Calculated properties

F-terminated m-HfO₂(1̄11) (18.3 F nm⁻²), surface F atom (bonded to 2 Hf; 0.2 Å below the adsorbate-free surface's top heavy atom; one of 3 alike) beside intact adsorbed SiMe2(NMe2)2, θ = 0.76 nm⁻² by r2SCAN+rVV10 (remark: the surface is metastable, as it has a lower form; a bond of the surface opens) -> shortest bond length F-Hf 2.14 Å, longest bond length F-Hf 2.15 Å